Calculated properties

cubic As1 B1 (F-43m), constant hydrostatic P = 8 GPa, tension ∥ [111], other σ_ij relaxed, σ and ε referenced to the state under P alone; r2SCAN; separation of the boron–arsenic neighbours most extended by the load at 12.5% applied tensile strain 2.278 Å; separation of the boron–arsenic neighbours most extended by the load at 15% applied tensile strain 2.347 Å; separation of the boron–arsenic neighbours most extended by the load at 17.5% applied tensile strain 2.428 Å; separation of the boron–arsenic neighbours most extended by the load at 18.8% applied tensile strain 2.472 Å; separation of the boron–arsenic neighbours most extended by the load at 20% applied tensile strain 2.520 Å